formula  theory  remark  result
monolayer SnS on TiSe2  r2SCAN+rVV10  -  ideal work of separation (unrelaxed) 0.341 J/m²; interface distance d 3.17 Å; work function Φ of the contact 5.51 eV; vacuum level change (sheet-covered minus bare surface) -0.614 eV
hexagonal GaS (0001) deposited on tetragonal CdZnTe₂ (112) [zincblende (110)]  r2SCAN+rVV10 with HSE06 band edges  -  valence band offset (GaS relative to CdZnTe₂) -0.747 eV; conduction band offset (GaS relative to CdZnTe₂) 0.000990 eV
rhombohedral NaLuS₂ (0001) deposited on fluorite CaF₂ (111)  r2SCAN+rVV10 with HSE06 band edges  -  valence band offset (NaLuS₂ relative to CaF₂) 5.25 eV; conduction band offset (NaLuS₂ relative to CaF₂) -0.996 eV
trigonal MgAl₂C₂ (0001) on hexagonal MoSe₂ (0001)  r2SCAN+rVV10  -  work of separation per unit area 0.710 J/m²; shortest nearest-neighbour distance across the interface 2.69 Å; dipole potential step across the interface -0.410 eV
cubic GaP (110) deposited on tetragonal Ba₂ZrO₄ (001)  r2SCAN+rVV10 with HSE06 band edges  -  valence band offset (GaP relative to Ba₂ZrO₄) 0.937 eV; conduction band offset (GaP relative to Ba₂ZrO₄) -1.46 eV
P6422 TaSi2(0001) on P-3m1 ZrS2(0001)  r2SCAN+rVV10 with HSE06 band edges  this method failed a lab check: a barrier's change between two metals on one substrate  Schottky barrier height for electrons 0.221 eV; Schottky barrier height for holes 1.45 eV
Fd-3m ZnGa2O4(100) on Pm-3m RbAu(100), fit 2  r2SCAN+rVV10 with HSE06 band edges  -  valence band offset (ZnGa₂O₄ relative to RbAu) -3.82 eV; conduction band offset (ZnGa₂O₄ relative to RbAu) 0.423 eV
SrF₂ (110)–Ag (111) interface  r2SCAN+rVV10  -  interface spacing 2.85 Å